Calculated properties

When the gas-phase reaction CHCCHCCO → CHCCHC + CO is calculated with a collision-limit estimate on CCSD(T)//PBE0-D3(BJ) with Lindemann falloff (remark: not checked against measurements; the program warned about an electronic state; a species has a lower, rearranged form; the products need a change of spin), the lg(k_upper / s⁻¹) at 300 °C, 100 Pa of N₂ is -16.0.

We ran HSE06 ΔSCF on r2SCAN+rVV10 geometries on a Ti atom (in C9H21O3Ti; bonded to 3 O, and to Si of the surface) of the adsorbed product of the step Si-H* + Ti(OiPr)4 → Si-Ti(OiPr)3* + iPrOH on Si₀.₅Ge₀.₅(100)-(2×1):H with one H per dimer atom (surface coverage 0.82 nm⁻²) (remark: its lab check passed, but had no case like this; one random arrangement of the alloy; its calibration, in a metal, may not carry over; the product may have lower forms; less sure, as electrons probably drifted into a level that the hole pulls down; less sure for a transition metal in a compound) and found that its Ti 2p3/2 binding energy (referenced to the vacuum level of the adsorbate-free surface, calibrated to one measured line) is 460.88 eV.

We ran G0W0@ωB97X-D3(BJ)//ωB97X-D3(BJ) on gaseous IrMe(CO)4 (name: tetracarbonyl(methyl)iridium) (remark: not checked against measurements) and found that its binding energy of occupied level 13, counted from the highest, with levels of like energy grouped is 35.1 eV.

We ran r2SCAN meta-GGA on an O atom (bonded to 1 Ga and 2 Zn; 3.37 Å from the defect) at an O vacancy holding two H (charge 0; as two H on metals; the missing O was bonded to 2 In and 1 Ga; nearest metals Ga at 1.8 Å, In at 2.1 Å, In at 2.5 Å, Ga at 3.0 Å and Zn at 3.0 Å) in amorphous In-Ga-Zn oxide (In:Ga:Zn = 2:3:1) (remark: such values missed their lab check; a learned potential made the glass) and found that its ¹⁷O NMR quadrupolar coupling parameter C_Q is 4.56 MHz and its EFG asymmetry parameter η is 0.80.

We ran PBEsol at r2SCAN's lattice on Al(La)-Hf(La) in hexagonal La₂O₃ (charge -1, C1 symmetry, local vibrational mode: the highest of 4 found about its light atoms, mainly a stretch of O-Al) (remark: its lab check passed, but had no case like this) and found that its wave number within the harmonic approximation is 696 cm-1.

When Pca2₁ Hf₀.₅Zr₀.₅O₂ with 12.5% Ga on cation sites, compensated by vacancies on 3.12% of O sites (on a (111) polar-phase template at -2% epitaxial strain, in its own energetically favored orientation, one Hf₁₄Zr₁₄Ga₄O₆₂ quasirandom configuration) is calculated with r2SCAN+rVV10 (remark: the best-oriented polar phase is strongly distorted), the Bader charge of Ga (average) is 2.01 e, the Bader charge of Hf (average) is 2.72 e, the Bader charge of Zr (average) is 2.68 e and the Bader charge of O (average) is -1.35 e.

When the band of the antisymmetric Si-C stretch of CH3 bonded to Si (mixed with the rock of CH3 bonded to Si; skeletal bend at Si bonded to two C, N and O; one mode per cell) at the reacting site before the step O-H* + O-SiMe2(NMe2)* → (O)2SiMe2* + HNMe2 (earlier: SiMe2(NMe2)2 binds at O-H and loses NMe2 as HNMe2) on amorphous InGaZnO4 with 6.9 OH per nm² (1.2 nm² cell) is calculated with r2SCAN+rVV10 (remark: such values missed their lab check in r2SCAN+rVV10; one small patch, and a learned potential made the glass), the wave number (harmonic) is 797 cm-1.

When the reaction Ge-H* + SiCl4 → Ge-Cl* + SiHCl3 (ligand's swap with surface hydrogen) on Ge(100)-2×1 with both atoms of every dimer capped by a single H (1.28 nm² supercell) is calculated with ωB97M-V//r2SCAN+rVV10 (remark: not checked against measurements), the adsorption energy prior to reaction, negative for binding is -0.44 eV, the reaction energy from separated reactants to separated products is 0.09 eV, the energy change from separated reactants to products still adsorbed on the surface is -0.28 eV and the energy required to desorb the gaseous product is 0.37 eV.

When SiH₂I₂* dissociation into SiH₂I* and I* on Si-terminated NiSi₂(111) with 8.7 preadsorbed Cl atoms per nm² (supercell area of 1.15 nm²) is calculated with rev-vdW-DF2 (remark: this method missed its lab check on clean surfaces' barriers; the barrier may be too high, as the path starts above the reactants' lowest state; the surface itself rearranges; the layer rearranges into a higher form than its reference, and a lower one may exist), the E_TS relative to the gas-phase reactant is 2.06 eV.

We ran PBEsol ΔSCF on r2SCAN+rVV10 geometries on a surface O atom (bonded to H and Hf, and to Hf of the adsorbate; donating an H bond to O; 0.3 Å below the adsorbate-free surface's top heavy atom; one of 2 alike) beside reacted Hf(NEtMe)4 (turned into C12H33HfN4 (with H from the slab, on Hf and O)) on hydroxylated m-HfO₂(1̄11) termination (per nm²: 2.3 terminal OH, 2.3 μ-OH, 2.3 H₂O) (surface coverage 0.76 nm⁻²) (remark: its lab check passed, but had no case like this; other products may be lower) and found that its O 1s binding energy (referenced to the vacuum level of the adsorbate-free surface, calibrated to one measured line) is 535.72 eV and its O 1s binding energy shift relative to the substrate peak is 0.83 eV.

When an intermediate of the gas-phase ligand exchange Ir(acac)(cod) + Al(CH3)3 → Ir(CH3)(cod) + Al(acac)(CH3)2 (singlet, with both the old and the new bonds; acac: acetylacetonate, cod: 1,5-cyclooctadiene) is calculated with PW6B95-D3(BJ)//ωB97X-D3(BJ) (remark: not checked against measurements), the enthalpy minus the summed enthalpies of the isolated reactants, all at 298 K is -98.1 kJ mol⁻¹.

We ran r2SCAN meta-GGA on N on O's site next to interstitial H in rutile SnO2 [P42/mnm] (charge 0, Cs symmetry, atom: the defect's N, with 1 H and 3 Sn as neighbours) and found that its highest local vibrational mode (LVM) frequency with only this atom allowed to move is 932 cm-1, its single-atom vibrational frequency along the axis of intermediate stiffness with all other atoms frozen is 728 cm-1 and its Einstein-oscillator wavenumber ν̃_E for one atom vibrating along its axis of smallest force constant in an otherwise rigid lattice is 602 cm-1.

We ran RPBE ΔSCF on r2SCAN+rVV10 geometries on an O atom (bonded to C, and to Cu of the surface) of intact adsorbed HCOOH on bare Cu(100) (coverage 0.99 per nm²) and found that its O 1s BE (vs. E_F, one-point calibration to experiment) is 532.27 eV.

When N(Si)-Sn(Si) in Si-I (M_tot = 1 μ_B at q = 0, M_tot = 0 μ_B at q = -1) is calculated with HSE06 hybrid DFT (remark: such energies were too low in their lab check), the Franck-Condon photoionization energy for electron release from charge -1 is 0.46 eV and the vertical photoluminescence energy for hole capture at charge -1 is 0.68 eV.

When V migration by the interstitial mechanism in TiTaN2 [I41/amd] (an ordered alloy) is calculated with RPBE on r2SCAN geometries (remark: not checked against measurements), the migration energy for three-dimensional diffusion is 0.86 eV and the solution energy at the highest saddle point, relative to bulk V is 6.97 eV.

When gaseous AgCl(PMe3) (name: chloro(trimethylphosphine)silver) is calculated with CCSD(T)//ωB97X-D3(BJ) (remark: not checked against measurements; the ion is at best metastable), the vertical photodetachment energy of the anion is 0.89 eV.

We ran r2SCAN+rVV10 on an As dangling bond on an As–As pair whose other back-bonds go to two Ga, near the Al₂O₃/As-terminated GaAs(001) interface (1.6 Å into the GaAs from interface 2, the lower As-terminated (001) face of GaAs against Al2O3, total charge 0, reaction: As-H + H2O → As-OH + H2) (remark: one path at one site in one model; a route with other bond changes is lower; an end point may not be fully relaxed; more than one step, with one saddle converged; a lower spin state wasn't relaxed; not checked against measurements) and found that its E_a,rev is 2.00 eV.

When a self-supporting film (orientation (110), thickness 1.49 nm) of AuAl₂ [Fm3̄m] (thickness of 7 atomic planes) is calculated with RPBE on rescaled r2SCAN geometries (remark: not checked against measurements), the formation energy per atom relative to the parent bulk crystal at 0 K is 0.160 eV per atom and the surface excess energy based on nominal area at 0 K is 1.02 J m-2.

When a C atom (bonded to 2 H, C and Al; C-C 1.54 Å, C-Al 1.95 Å) of intact adsorbed AlEt2Cl on α-cristobalite SiO₂(101) surface with 4.9 single silanol groups per nm² (surface coverage 0.61 nm⁻²) is calculated with r2SCAN+rVV10, the interatomic distance between bonded C and H atoms is 1.10 Å and the height relative to the topmost heavy atom of the surface before adsorption is 2.9 Å.

We ran HSE06 hybrid DFT on Au adatom on free-standing monolayer TiS₃ (remark: depends on the cell's size; not checked against measurements) and found that its E_f(q = 0), μ_Au = μ(fcc Au) is 1.97 eV.

When a near-interface Si vacancy at nitrided SiO₂ on the polar faces of 4H-SiC (3.2 Å into the 4H-SiC from interface 1, the Si face, (0001), of 4H-SiC against nitrided SiO2, at a site bonded to 4 C) is calculated with HISS (remark: one site in one model; the defect moves or rebonds away from this site; its rebonding leaves an atom further out short of a bond; a broken-symmetry spin state; the same calculation in HSE06 missed its lab check), the E(+1/0) − E_V in terms of the 4H-SiC valence band edge is 2.10 eV.

When the oxidation of the Si–C bond in Si(OSiH₃)(OH)₂-CH₃ (a cluster model of a low-k organosilicate dielectric) by aqueous H₂SO₅ (multi-step oxidation pathway, 3 extra explicit waters, 1 mol L⁻¹ pre-associated etchant) is calculated with r2SCAN-D4/SMD//B3LYP-D4 (remark: this method missed its lab check), the relative Gibbs energy of the pre-reactive complex (25 °C, separated reactants as zero) is 6.8 kJ mol⁻¹, the first transition-state free energy with respect to infinitely separated reactants (silicon–oxygen bond formation and hydrogen transfer, 25 °C) is 64.4 kJ mol⁻¹, the ΔG of the adduct intermediate with respect to the separate reactants at 25 °C is 68.5 kJ mol⁻¹, the Gibbs energy of the second transition state relative to the separated reactants (C-O forms, Si-C breaks, O-O breaks and 2 H transfers, 25 °C) is 94.7 kJ/mol and the ΔG(separated reactants → product complex) at 25 °C is -325.6 kJ mol⁻¹.

We ran PBEsol ΔSCF on r2SCAN+rVV10 geometries on a C atom (bonded to H, N and C; one of 2 alike) of intact adsorbed pyridine on bare α-Al2O3(1-102) (coverage 0.82 per nm²) (remark: less sure, as electrons probably drifted into a level that the hole pulls down) and found that its C 1s binding energy (referenced to the vacuum level of the adsorbate-free surface, calibrated to one measured line) is 291.59 eV.

When a Ga atom (bonded to 4 O; 3.63 Å from the defect) at an O vacancy holding one H (charge -1; as H on metal; the missing O was bonded to 2 In and 1 Ga; nearest metals In at 1.9 Å, In at 1.9 Å, Ga at 1.9 Å, In at 3.3 Å and Ga at 3.5 Å) in amorphous InGaO_x (In/Ga = 1/2) is calculated with LAK on r2SCAN geometries (remark: such values missed their lab check; a learned potential made the glass; metals trap two of the electrons, and in HSE06 such forms are almost never as stable as charge +1; the sign means little, as η is near 1), the C_Q(⁷¹Ga) is -8.0 MHz.

We ran r2SCAN meta-GGA on the (111) face of GaAs [F4̄3m] (19.6 Å slab with stepped termination, surface cell a = 8.02 Å, b = 8.02 Å, γ = 60°, one of its two surfaces, As site at depth 0.14 Å from the outermost atom) (remark: may depend on the slab's thickness) and found that its Bader effective charge Q is -0.80 e and its shortest arsenic-gallium distance is 2.494 Å.

When a Ga atom (neighbours O at 1.87, 1.89, 1.98 and 2.30 Å; nearest metal Ga at 3.13 Å; 1.72 Å from the defect) with the most spin in its sphere at an O vacancy (charge +1; the missing O was bonded to 2 Ga and 1 Zn; nearest metals Ga at 1.7 Å, Ga at 2.5 Å, Zn at 2.6 Å, Ga at 2.9 Å and Ga at 3.5 Å) in amorphous InGaZnO_x (In/Ga/Zn molar ratio 1/4/1) is calculated with LAK on r2SCAN geometries (remark: not checked against measurements; a learned potential made the glass; it may ionize in a larger cell; the isotropic part lacks core polarization; this form is never the stable one in HSE06), the ⁶⁹Ga Fermi-contact hyperfine constant is 3486 MHz, the smallest-magnitude principal value of the ⁶⁹Ga hyperfine tensor is 3418 MHz, the ⁶⁹Ga hyperfine tensor eigenvalue of second-largest magnitude is 3421 MHz and the gallium-69 principal hyperfine parameter A of largest magnitude is 3618 MHz.

When Si-H cleavage, SiH₂(CH₃)-H cluster for H-rich SiC or SiCO, OH⁻, aqueous (explicit solvation by 3 further H2O, 1 mol dm⁻³ etchant, by an associative mechanism) is calculated with ωB97M-V/SMD//B3LYP-D4 (remark: this method missed its lab check), the relative Gibbs energy of the pre-reactive complex (25 °C, separated reactants as zero) is 27.3 kJ mol⁻¹, the Gibbs free energy change at 25 °C from the separated reactants to transition state 1 (Si-O bond-forming step) is 56.2 kJ mol⁻¹, the G_rel of the 1st intermediate (adduct, T = 25 °C, referenced to separated reactants) is 49.7 kJ mol⁻¹, the ΔG_TS2 relative to the free reactants (Si-H breaking, T = 25 °C) is 63.6 kJ mol⁻¹, the relative free energy of the bond-cleaved second intermediate bearing a new group on its center (25 °C, sum of isolated reactants set to zero) is 39.4 kJ mol⁻¹ and the G_rel of the 3rd TS (H transfer, T = 25 °C, zero at separated reactants) is 39.4 kJ mol⁻¹.

When Al(Si)-Al(Si) in beta-Si₃N₄ (charge -1, spin 1/2, about Cs symmetry, nucleus: N with 1 Si at 1.73 Å and 2 Al at 1.87 Å, with the most spin) is calculated with HSE06 hybrid DFT, the ¹⁴N Fermi contact hyperfine constant is 23.0 MHz, the ¹⁴N anisotropic hyperfine constant b (A∥ = a + 2b) is 36.5 MHz, the ¹⁴N nuclear quadrupole coupling constant is 5.03 MHz, the EFG asymmetry parameter η is 0.37, the atomic spin population (Voronoi partitioning) is 0.760 electrons and the s-orbital spin population in the atom's PAW sphere is 0.018 electrons.

We ran PBEsol on HSE06 geometries on an N vacancy (charge -1; 4.0 Å into the Al0.25Ga0.75N from the interface at the Ga face (0001) of Al0.25Ga0.75N; nearest its centre are Al at 1.8 Å, Ga at 1.8 Å and Ga at 1.9 Å) in a stack of Al₀.₂₅Ga₀.₇₅N(0001)–Al₂O₃ interface structure (remark: atoms' shifts narrowly missed their lab check; one small model of the interface; the glass has partly ordered) and found that its change in initial-state Al 2p binding energy caused by the defect at one atom 1.8 Å from its centre is 0.07 eV, its change in initial-state Ga 2p binding energy caused by the defect at one atom 1.8 Å from its centre is -0.52 eV, its change in initial-state Ga 2p binding energy caused by the defect at one atom 1.9 Å from its centre is -0.68 eV, its change in initial-state Al 2p binding energy caused by the defect at one atom 1.9 Å from its centre is -0.05 eV, its defect-induced N 1s core-level binding energy shift (initial-state approximation, mean of 2 atoms at 3.0 Å from the defect centre) is -0.08 eV and its initial-state N 1s core-electron binding energy shift (ΔCEBE) induced by the defect on one atom lying 3.1 Å from its centre, the lower in value of 2 classes at that radius is -0.43 eV.

When a Ga atom (bonded to 5 O at 1.88 to 2.00 Å) in amorphous InGaZnO_x (In/Ga/Zn molar ratio 3/2/1) (no defects, quench #8) is calculated with HSE06 on r2SCAN geometries (remark: such values missed their lab check; a learned potential made the glass), the C_Q(⁷¹Ga) is 8.2 MHz.

We ran r2SCAN meta-GGA on a Ga vacancy near the interface of HfO2 on GaN(0001) (3.5 Å into the GaN from interface 1, the Ga face, (0001), of GaN against HfO2, at a site bonded to 4 N) (remark: one site in one model; one charge is only metastable; the defect moves or rebonds away from this site; includes a wider rearrangement of the stack; not converged with the cell's size; an unsure charge correction; the same calculation in HSE06 missed its lab check) and found that its +4/+3 trap level above the GaN valence band edge is -0.23 eV.

When wurtzite GaN co-doped with Be (16.7% of cation sites) and Ge (16.7% of cation sites) (zero stress, one Ga₃₂Be₈Ge₈N₄₈ special quasirandom structure (SQS), single-domain) is calculated with DFT (PBEsol) (remark: the same calculation in r2SCAN+rVV10 missed its lab check), the piezoelectric charge coefficient (d33) is 2.1 pm/V, the piezoelectric charge coefficient (d31) is -1.1 pm/V, the piezoelectric charge coefficient (d15) is -2.3 pm/V and the d33,f (clamped film, along c) is 1.59 pm/V.